Calculations on the C–Si complex (C_B–Si_B) in c-boron nitride (charge +1, spin 1/2, about Cs symmetry, nucleus: B with 4 N at 1.55 to 1.60 Å, 2.57 Å from the atom with the most spin, mean of 2 alike) with PBEsol on HSE06 geometries (remark: this charge is never the stable one) yield an isotropic component of the boron-11 hyperfine interaction of 4.05 MHz, an A_dip(¹¹B) (A∥ = A_iso + 2A_dip) of 1.11 MHz, a boron-11 quadrupole coupling constant (QCC) of 0.57 MHz and a local spin population from Voronoi analysis of 0.010 electrons.

Calculations on the Al–B complex (Al_Si–B_Si) in sinoite (disilicon dinitride oxide) (charge -1, spin 1/2, about C1 symmetry, nucleus: B with 1 O at 1.46 Å and 3 N at 1.57 to 1.62 Å, part of the defect, 1.62 Å from the atom with the most spin) with DD-PBE0 on HSE06 geometries yield an isotropic component of the boron-11 hyperfine interaction of -15.7 MHz, an A_dip(¹¹B) (A∥ = A_iso + 2A_dip) of 2.28 MHz, a boron-11 quadrupole coupling constant (QCC) of 0.58 MHz and a local spin population from Voronoi analysis of -0.011 electrons.

With DD-PBE0 on HSE06 geometries, we obtain for the B–B complex (B_C–B_C) in 3C-silicon carbide (3C polytype, charge +1, spin 1/2, about Cs symmetry, nucleus: B with 4 Si at 1.94 to 2.14 Å, part of the defect and with the most spin, mean of 2 alike) (remark: probably depends on the cell's size) an isotropic component of the boron-11 hyperfine interaction of 7.83 MHz, an A_dip(¹¹B) (A∥ = A_iso + 2A_dip) of 8.62 MHz, a boron-11 quadrupole coupling constant (QCC) of 2.79 MHz and a local spin population from Voronoi analysis of 0.109 electrons.

With DD-PBE0 on HSE06 geometries, we obtain for the B–B complex (B_Mg–B_Mg) in rock salt magnesium oxide (charge -1, spin 1/2, about C2v symmetry, nucleus: B with 2 O at 1.44 to 1.50 Å, 1 B at 1.55 Å and 1 Mg at 2.39 Å, part of the defect and with the most spin, mean of 2 alike) an isotropic component of the boron-11 hyperfine interaction of 0.18 MHz, an A_dip(¹¹B) (A∥ = A_iso + 2A_dip) of 27.1 MHz, a boron-11 quadrupole coupling constant (QCC) of -2.59 MHz and a local spin population from Voronoi analysis of 0.323 electrons.

Calculations on the B–Li complex (B_Al–Li_Al) in wurtzite aluminum nitride in P63mc (charge -1, spin 1/2, about C1 symmetry, nucleus: B with 4 N at 1.60 to 1.67 Å, part of the defect, 1.6 Å from the atom with the most spin) with PBEsol on HSE06 geometries yield an isotropic component of the boron-11 hyperfine interaction of -16.5 MHz, an A_dip(¹¹B) (A∥ = A_iso + 2A_dip) of 1.91 MHz, a boron-11 quadrupole coupling constant (QCC) of 0.36 MHz and a local spin population from Voronoi analysis of -0.006 electrons.

Calculations on the B–Ti complex (B_Si–Ti_Si) in β-silicon nitride in P63/m (charge 0, spin 1/2, about Cs symmetry, nucleus: B with 4 N at 1.57 to 1.63 Å, part of the defect, 1.63 Å from the atom with the most spin) with DD-PBE0 on HSE06 geometries yield an isotropic component of the boron-11 hyperfine interaction of -16.6 MHz, an A_dip(¹¹B) (A∥ = A_iso + 2A_dip) of 2.01 MHz, a boron-11 quadrupole coupling constant (QCC) of -0.60 MHz and a local spin population from Voronoi analysis of -0.011 electrons.

Calculations on the B–P complex (B_Ga–P_N) in α-gallium nitride (charge +1, spin 1/2, about Cs symmetry, nucleus: B with 3 N at 1.57 to 1.58 Å and 1 P at 2.15 Å, part of the defect, 2.15 Å from the atom with the most spin) with r²SCAN on HSE06 geometries (remark: this charge is never the stable one; in a test radical the isotropic part was over 25% off the all-electron value) yield an isotropic component of the boron-11 hyperfine interaction of -20.0 MHz and an A_dip(¹¹B) (A∥ = A_iso + 2A_dip) of 3.49 MHz.